Computed values

We ran r²SCAN on Ca2ScPt3Ge4 (P-4m2) and found that its atomic volume is 19.6 Å3/atom.

When HfNbAg2Ge4 (P4mm) is calculated with r²SCAN, the product of resistivity and electron mean free path along the least favourable axis is 52.4 ×10⁻¹⁶ Ω m².